We ran PBEsol+SOC on Co4Al3Ge (P4/mmm) (-1% biaxial strain in the (001) plane) and found that its density of states within about 0.2 eV of the Fermi energy is 0.503 states/eV per atom, its largest atomic spin magnetic moment is 0.518 μ_B and its maximum absolute local orbital moment is 0.017 μ_B. When LaNiGe2Sn (I4mm) (on the lattice of LaPtGe2Sn) is calculated with r²SCAN, the density of states within about 0.2 eV of the Fermi energy is 0.280 states/eV per atom. When indium monotelluride-II (+2.4% biaxial strain in the (111) plane, other dimensions held) is calculated with rSCAN, the density of states within about 0.2 eV of the Fermi energy is 0.518 states/eV per atom, the average Fermi velocity is 8.837 10⁵ m/s, the E(ε) − E(0) is 10.25 meV/atom and the mean in-plane stress σ∥ (positive = tensile) is 2.140 GPa. We ran GGA-PBEsol on Ti4InN2S (P-6m2) and found that its density of states within about 0.2 eV of the Fermi energy is 0.500 states/eV per atom, its shear modulus (VRH average) is 112.1 GPa, its E_Hill is 275.6 GPa, its elastic modulus C11 is 309.5 GPa, its elastic modulus C12 is 90.05 GPa and its elastic modulus C13 is 105.2 GPa. When BaLaPt2Bi2 (P-3m1) is calculated with DFT-LDA, the density of states within about 0.2 eV of the Fermi energy is 0.486 states/eV per atom. When Ba2VS2Se2 (I4/mmm) is calculated with HSE, the density of states within about 0.2 eV of the Fermi energy is 0.213 states/eV per atom, the spin polarization around the Fermi energy is 98.91 % and the largest atomic spin magnetic moment is 1.559 μ_B. We ran GGA-PBEsol on MnPb (P213) and found that its density of states within about 0.2 eV of the Fermi energy is 0.916 states/eV per atom, its spin polarization around the Fermi energy is -47.45 % and its largest atomic spin magnetic moment is 3.286 μ_B. We ran GGA-PBEsol on ordered HfZn0.5Cd0.5 (P4/mmm) (remark: doubtful: the average over energy may be far from the value at the Fermi level itself, and can even change the other way) and found that its density of states within about 0.2 eV of the Fermi energy is 0.833 states/eV per atom. When RhAl3 (C2/c) is calculated with N12, the density of states within about 0.2 eV of the Fermi energy is 0.404 states/eV per atom. We ran DFT-LDA on Cu3AsSe4 (P-43m) (at 0.5 GPa) and found that its density of states within about 0.2 eV of the Fermi energy is 0.399 states/eV per atom. We ran DFT-LDA on CaPd2PSi (I4mm) (on the lattice of CaPd2PAs) and found that its density of states within about 0.2 eV of the Fermi energy is 0.466 states/eV per atom. When Rb2MoCl4Br2 (I4/mmm) is calculated with DFT-LDA, the density of states within about 0.2 eV of the Fermi energy is 0.529 states/eV per atom, the spin polarization around the Fermi energy is 99.75 % and the largest atomic spin magnetic moment is 1.537 μ_B. When CrLi8 (I4/mmm) is calculated with GGA-PBEsol, the density of states within about 0.2 eV of the Fermi energy is 0.423 states/eV per atom, the spin polarization around the Fermi energy is -11.75 %, the shear modulus (VRH average) is 7.95 GPa, the E_Hill is 20.60 GPa, the elastic modulus C11 is 33.71 GPa and the elastic modulus C12 is 2.43 GPa. When NbRuNiAl (I-4m2) (at 8 GPa) is calculated with rSCAN, the density of states within about 0.2 eV of the Fermi energy is 0.566 states/eV per atom and the average Fermi velocity is 2.480 10⁵ m/s. We ran HSE on ordered Sn0.5Ge0.2Si0.3 (Imm2) and found that its density of states within about 0.2 eV of the Fermi energy is 0.036 states/eV per atom. When V2RhGa (P4/mmm) is calculated with GGA-PBEsol, the density of states within about 0.2 eV of the Fermi energy is 1.064 states/eV per atom, the orientationally averaged unscreened plasma frequency is 5.484 eV, the bare in-plane plasma frequency ωp,ab is 5.856 eV, the ωp ∥ c is 4.653 eV, the (ρλ)_avg over directions is 6.423 10⁻¹⁶ Ω m² and the ρ0λ within the basal plane is 5.596 10⁻¹⁶ Ω m².